DFT results

Compound & Symmetry & System & Functional & Remark & Magnetic moment per atom [Bohr magnetons per atom] \\
\hline
MnNiCo$_6$B$_4$ & Amm2 & - & GGA-PBEsol & - & 0.5 \\
Fe$_2$Rh$_6$B & Fm$\bar{3}$m & (111)-oriented surface, 4.5 Å thick film & HSE06 hybrid DFT & - & 1.3 \\
Fe$_7$InC$_2$ & Fm$\bar{3}$m & - & PBEsol+SOC & - & 1.2 \\
copper(II) metavanadate (CuV$_2$O$_6$) & P$\bar{1}$ & (110)-oriented surface, 9.6 Å thick film & HSE06 hybrid DFT & - & 0.1 \\
L10 CoNi & - & (110)-oriented surface, 6.9 Å thick film & r2SCAN+SOC & - & 1.3 \\
AgTl$_2$VCl$_6$ & - & thin (10$\bar{1}$0)-oriented layer, ~12 Å thick, indexed on the ordered crystal's axes & HISS & - & 0.2 \\
MnCo$_2$ & Cmcm & (010)-oriented surface, 12.7 Å thick film & GGA-PBEsol & doubtful & 0.4 \\
Sc2Mn2SiGe & Pmn21 & - & r2SCAN meta-GGA & not the ground state & 1.2 \\